LDA+U gives Zn₄MgS₅(112̄0) (R3m, #160) (3.9 Å film) (remark: doubtful: it includes the strain energy of another functional's geometry) an E_surf of 0.54 J/m².